formula  space group  method  remark  result
tetragonal Ti$_{2}$CoCu  P4/mmm, tetragonal  r²SCAN  -  interband ε2 (3 eV) 20; interband ε2 (5 eV) 9.5
monoclinic Zr$_{2}$Cr$_{4}$Ni$_{3}$C$_{3}$  C2/c, monoclinic  r²SCAN  -  magnetic moment 0.00 μB per atom
orthorhombic Ce$_{2}$HfTaN$_{5}$  Cmc2$_{1}$, orthorhombic  r²SCAN  -  calculated band gap 0.00 eV
NaTlRaO3  C2/c  r2SCAN shifted to the HSE06 gap  -  refractive index at long wavelengths 2.06; electronic permittivity 4.25; refractive index at 589 nm 2.18; birefringence at long wavelengths 0.096; birefringence at 589 nm 0.105; onset of direct absorption at 1 per μm 2.53 eV
C24H26N2O2Si2  P-1  r2SCAN+rVV10  -  formation energy -0.06 eV per atom
tetragonal Ni$_{9}$RuAl$_{2}$  P4/mmm, tetragonal  r²SCAN  -  mean Bader charge (Ni) -0.45 e; mean Bader charge (Ru) -0.03 e; mean Bader charge (Al) 2.02 e
orthorhombic Ni$_{5}$Zn  Cmmm, orthorhombic  r²SCAN  metallic, and in good metals electrons carry most of the heat  bulk over shear modulus 2.25; longitudinal sound speed 5.86 km/s; transverse sound speed 3.10 km/s; mean sound speed 3.46 km/s; Debye temperature 466 K; minimum lattice thermal conductivity 1.4 W/(m K)
orthorhombic C$_{6}$H$_{4}$N$_{2}$O$_{5}$  P2$_{1}$2$_{1}$2$_{1}$, orthorhombic  r2SCAN+rVV10  -  formation energy -0.22 eV per atom
orthorhombic La$_{3}$Au  Pnma, orthorhombic  r²SCAN  -  plasma frequency 1.88 eV; rms Fermi velocity 2.25 ×10⁵ m/s; resistivity times mean free path 33.4 ×10⁻¹⁶ Ω m²; lowest plasma frequency 1.74 eV; highest plasma frequency 1.97 eV; resistivity times mean free path along best axis 29.7 ×10⁻¹⁶ Ω m²
monoclinic Pb$_{3}$Ga$_{10}$GeO$_{20}$  C2/m, monoclinic  r²SCAN  -  elastic constant (C44) 67.8 GPa; elastic constant (C55) 53.5 GPa; elastic constant (C66) 34.2 GPa; elastic constant (C15) 2.6 GPa; elastic constant (C25) 9.1 GPa; elastic constant (C35) -10.9 GPa
Pd3Pt12Ga  P4/mmm  r²SCAN  -  log moment slope with log volume 8.50; hydrostatic bulk modulus 247 GPa
rhombohedral AgCu$_{8}$Se$_{6}$  R-3, rhombohedral  r²SCAN  -  permittivity at 633 nm (ε1) 4.7; permittivity at 633 nm (ε2) 3.7
tetragonal Zn$_{2}$SnS$_{4}$  I-42m, tetragonal  r²SCAN  -  field gradient Vzz (S) 11.6 ×10²¹ V/m²; field gradient's asymmetry (S) 0.82; quadrupole coupling size (S) 19.4 MHz; highest NQR line (S) 10.7 MHz
PbIrCl6  P-1  r2SCAN+rVV10  -  energy above hull 0.0 meV/atom; cohesive energy 3.30 eV/atom; density 5.11 g/cm³; formation energy with spin-orbit coupling -0.957 eV/atom
monoclinic Au$_{3}$Zn$_{8}$  C2/m, monoclinic  r²SCAN  metallic, and in good metals electrons carry most of the heat  bulk over shear modulus 3.00; longitudinal sound speed 3.90 km/s; transverse sound speed 1.87 km/s; mean sound speed 2.11 km/s; Debye temperature 255 K; minimum lattice thermal conductivity 0.70 W/(m K)
monoclinic Nb$_{2}$NiRh$_{2}$  C2/m, monoclinic  r²SCAN  -  plasma frequency 4.39 eV; rms Fermi velocity 3.59 ×10⁵ m/s; resistivity times mean free path 9.99 ×10⁻¹⁶ Ω m²; lowest plasma frequency 4.10 eV; highest plasma frequency 4.65 eV; resistivity times mean free path along best axis 8.89 ×10⁻¹⁶ Ω m²
K6InO4  P63mc  r²SCAN  -  permittivity at 633 nm (ε1) 1.5; permittivity at 633 nm (ε2) 0.29
monoclinic Y$_{4}$Te$_{2}$SeS  P2/m, monoclinic  r2SCAN+rVV10  -  interband ε2 (0.5 eV) 73; interband ε2 (0.75 eV) 29; interband ε2 (1 eV) 15; interband ε2 (1.25 eV) 11; interband ε2 (1.5 eV) 12; interband ε2 (2 eV) 10
tetragonal Ba$_{3}$Yb$_{2}$O$_{5}$Te  P4/mmm, tetragonal  r²SCAN  -  elastic constant (C11) 152 GPa; elastic constant (C12) 76.9 GPa; elastic constant (C13) 41.0 GPa; elastic constant (C33) 83.0 GPa; elastic constant (C44) 35.3 GPa; elastic constant (C66) 35.7 GPa
orthorhombic NaAuO$_{2}$  Cmcm, orthorhombic  r2SCAN shifted to the HSE06 gap  -  refractive index at long wavelengths 2.04; electronic permittivity 4.15; refractive index at 589 nm 2.11; birefringence at long wavelengths 0.521; birefringence at 589 nm 0.581; Abbe number 21
tetragonal TiMnRuSn  I-4m2, tetragonal  r²SCAN  -  field gradient Vzz (Sn) -2.68 ×10²¹ V/m²; field gradient's asymmetry (Sn) 0.20
orthorhombic NbPtAu  Cmcm, orthorhombic  r²SCAN  -  interband ε2 (0.5 eV) 54; interband ε2 (0.75 eV) 32; interband ε2 (1 eV) 30; interband ε2 (1.25 eV) 27; interband ε2 (1.5 eV) 25; interband ε2 (2 eV) 24
Sc3NiGa2Al3  P-62m  r²SCAN  -  formation energy -0.74 eV per atom
hexagonal BaIr$_{3}$Sn$_{2}$  P6/mmm, hexagonal  r²SCAN  -  formation energy -0.33 eV per atom